First-principles data

Formula; System; Method; Remark; Solution energy relative to bulk Sr [eV]; E_sol vs. isolated Sr atom [eV]
additional Sr atom in F-doped silica glass (SiOF) with 7% F; charge +1, Fermi level at mid-gap, mean over cells' lowest sites; PBEsol on r²SCAN geometries; "not checked against measurements; the glass is a bond-switching model"; -0.86; -2.67